Simulation summary

| crystal | symmetry | functional | result |
|---|---|---|---|
| Sr3LaNi2O8 | Amm2, #38 | r²SCAN+U | elastic modulus c44 68.6 GPa; elastic modulus c55 68.5 GPa; elastic modulus c66 95.6 GPa |
| LaNi2Cu10 | Fmmm, #69 | DFT-r2SCAN | optical absorption per unit volume of a small spherical particle in water between 400 and 700 nm 18 μm²/μm³; optical absorption per unit volume of a small spherical particle in water between 700 and 1350 nm 4.3 μm²/μm³ |